First-principles data

low-density amorphous InGaZnO4 (5.53 g/cm³), Zn atom (neighbours O at 1.98, 2.03 and 2.09 Å; H at 1.71 Å; nearest metal Zn at 3.02 Å; 1.71 Å from the defect) at an O vacancy holding one H (charge -1; as H on metal; the missing O was bonded to 1 In, 1 Ga and 1 Zn; nearest metals Zn at 1.8 Å, In at 2.4 Å, Ga at 2.8 Å, In at 2.9 Å and Zn at 3.0 Å) | HSE06 ΔSCF on r²SCAN geometries (remark: not checked against measurements; a learned potential made the glass; metals trap two of the electrons, and in HSE06 such forms are almost never as stable as charge +1; includes a lasting rearrangement of the glass; without the cell's charged background, about 0.2 eV higher per unit of positive charge) | ΔEB(Zn 2p) with respect to the pristine-film Zn average 0.37 eV